formula; space group; case; theory; remark; result
rhombohedral SrIn2SnO6; R-3; (11-20) face, 5.5 Å film; DFT-HSE06; -; "mean distance to the nearest neighbour 2.078 Å; distance between the film's outermost nuclei 4.177 Å; shortest distance between two atoms 1.977 Å"
orthorhombic Sc3Mn2IrGe3; Amm2; -; PET-OMat-S (machine-learned potential); -; formation energy -0.70 eV/atom
Pb5SSe3Te; Cm; neutral Se vacancy (site 2 of 3), 30-atom cell, from the pure elements; DFT-PBEsol; doubtful; formation energy 1.92 eV
trigonal La2GeI2; P-3m1; isolated sheet, 3 layers; r2SCAN+D3(BJ); -; "mean distance to the nearest neighbour 3.172 Å; height between the outermost atoms 29.20 Å; mean spacing of the layers 10.86 Å"
tetragonal TiS2 (titanium(IV) sulfide); I4_1/amd; Re at the Ti position, 1 in 8; DFT-r2SCAN; doubtful: the moment doesn't fit the electron count, so bands are partly filled on this k-mesh; calculated gap between filled and empty levels 0.000 eV
cubic ordered Mg0.25Zn0.75Se; P-43m; -; DFT-HSE06; -; "calculated widest gap near the Fermi level 2.647 eV; calculated gap between filled and empty levels 2.647 eV"
hexagonal HfNb2WN4; P-6m2; neutral N interstitial, 32-atom cell; HSE12s; -; density of states within about 0.4 eV of the Fermi level 0.250 states/eV per atom
cubic Li2CdGe; Fm-3m; neutral antisite Cd on the Li sublattice, 32-atom cell, from the pure elements; DFT-PBEsol; doubtful; formation energy 0.75 eV
orthorhombic ordered Hf1.5Zr0.5Co; Pmc2_1; (110) face, 7.6 Å film; DFT-r2SCAN; -; work function 3.43 eV
monoclinic K2CdSnS4; C2; -; MACE-MPA-0 (machine-learned potential); -; volume 29.9 Å³/atom
hexagonal BaFe2H6; P6/mmm; (10-11) face, 6.2 Å film; DFT-PBEsol; -; calculated band gap 0.00 eV
tetragonal TaVMo6; P4/mmm; Nb at the Ta position, 1 in 4; DFT-HSE06; doubtful: it includes the strain energy of another functional's geometry; substitution energy 0.13 eV
cubic CrAsTe; P2_13; -; DFT-HSE06; -; "calculated widest gap near the Fermi level 1.019 eV; calculated gap between filled and empty levels 1.019 eV; largest spin moment on one atom 3.262 μB"
trigonal YInSe3; P3m1; neutral Se vacancy (next to 1 In), 35-atom cell, from the pure elements; DFT (LDA); doubtful: it includes the strain energy of another functional's geometry; formation energy 2.11 eV
monoclinic Pb4SnS4Se; C2; In at the Sn position, 1 in 5; DFT-r2SCAN; doubtful: the cells may differ in a second way, such as a distortion that only some of them made, so their differences needn't come from the stated change; calculated widest gap near the Fermi level 0.595 eV
cubic CaY2O4; Fd-3m; -; DFT-PBEsol; -; bulk modulus 121 GPa